Simulation summary

| Formula | Space group | System | Functional | Remark | Result |
|---|---|---|---|---|---|
| C2Si | P3m1 | (11-20) surface, 7.3 Å film | Tersoff (force field) | - | surface energy γ 1.24 J/m^2 |
| lutetium(III) fluoride(0001) surface | P3̄c1 | film 3.4 angstroms in thickness | PBEsol | - | average nearest-neighbor distance ⟨dNN⟩ 2.232 Å; film thickness measured between the outermost atomic centers 2.206 Å; separation of the closest pair of atoms 2.187 Å |
| W2GeSi3 | Amm2 | (010) surface, 9.1 Å film | PBE | doubtful: it includes the strain energy of another functional's geometry | surface energy γ 2.06 J/m^2 |
| SrAg₂Ge₂ | I4/mmm | neutral Ag antisite on the Sr site (AgSr), cell size N_atoms = 25 | r2SCAN | - | D(E) averaged from about 0.4 eV below to about 0.4 eV above EF 0.344 states/eV per atom |
| Ga2TeSe | R3m | sheet, 1 layer | HSE06@PBE | doubtful | ionization energy 5.79 eV |
| MgZnHgTe₃ | Imm2 | - | HSE03 | - | calculated smallest direct gap 1.359 eV |
| chromium disulfide(110) surface | I4̄2d | film 7.2 angstroms in thickness | LDA | doubtful: the cells may differ in a second way, such as a distortion that only some of them made, so their differences needn't come from the stated change | D(E) averaged from about 0.2 eV below to about 0.2 eV above EF 0.690 states/eV per atom; spin polarisation near the Fermi level 23.16 %; highest spin moment of any atom 1.581 μ_B |
| Ta₂Nb₃TiC₆ | Pm | Cl-for-C substitution (ClC) (next to 1 Nb, 4 Ta and 1 Ti), 16.7% Cl doping | r2SCAN | - | cell parameter a 5.684 Å; cell length b 3.207 Å; c lattice constant 7.975 Å; average bond length at the dopant site (6 nearest neighbors) 2.582 Å; change in average atomic volume 9.608 % |